Calculated properties

Crystal  Symmetry  Theory  Effective density of valence states at 300 K [per cm³]  Distance to the next valence band of its spin [eV]  Distance to the valence top of the other spin [eV]
Am1 Na1 O8 W2  #82  DFT (r2SCAN)  2.9e+21  0.00  1.84
manganese(IV) carbonate (Mn(CO3)2)  #14  r2SCAN+U  2.1e+20  0.06  0.04
Cr1 Ni1 O12 V4  #1  r2SCAN+U  1.2e+20  1.46  2.27
C12H8FeMoN2O4  #11  r2SCAN+rVV10  1.4e+20  0.13  1.40
C14H9CuNO5  P21  r2SCAN+rVV10  1.3e+21  0.00  0.33
Ag5 Cu1 F8  #82  DFT (r2SCAN)  1.1e+20  0.23  0.28
KMnBr5  P-1  r2SCAN+U+rVV10  2.7e+20  0.00  0.01
double perovskite La2NiIrO6  -  r2SCAN+U  1.7e+20  0.00  0.19
F9 O3 V4  #1  r2SCAN+U  4.4e+20  0.03  0.05
Cr1 Fe1 Ni1 O4  #4  r2SCAN+U  2.1e+20  0.00  0.11
O8 Pu1 Rb3 Y3  #166  DFT (r2SCAN)  3.1e+20  0.01  1.88
Cs3 Li1 Pu2 Se6  #12  r2SCAN+rVV10  4.8e+20  0.00  0.54
Co1 Cr1 Fe1 O4  #74  r2SCAN+U  2.6e+20  0.09  0.08
Cr2 Mn1 Na2 O6  #12  r2SCAN+U  5.3e+20  0.01  0.05
Fr4 Se4 U1  #121  r2SCAN+rVV10  1.4e+21  0.00  0.67
Cl6 Ti1 Tl3  #14  r2SCAN+U+rVV10  2.5e+20  0.00  1.14
Al1 Te8 V4  #216  r2SCAN+rVV10  3.5e+19  0.00  0.04
Li2 Np1 S6 Tl3  #12  DFT (r2SCAN)  3.8e+19  0.16  0.01
Cl4 In1 U1  #15  r2SCAN+U  3.2e+20  0.00  1.58
SrIrF6·2H2O  P21/c  DFT (r2SCAN)  5e+20  0.00  0.26
Mn1 O8 P2 Zn2  #2  r2SCAN+U  3.4e+20  0.83  1.07
Ni1 O6 Pd1 Pu1  #163  r2SCAN+U  5.4e+20  0.00  0.87
C14H13CuN3OS  #2  r2SCAN+rVV10  1.7e+20  0.06  0.07
Ir1 O12 Yb6  #148  DFT (r2SCAN)  1.1e+20  0.03  0.37